formula; space group; theory; cell volume per atom [Å3/atom]
Ti3VCN3; R3m; PET-MAD-S 1.6 (machine-learned potential); 9.4
ordered Sn0.4Si0.1Ge0.5; Cm; DFT-HSE06; 27.1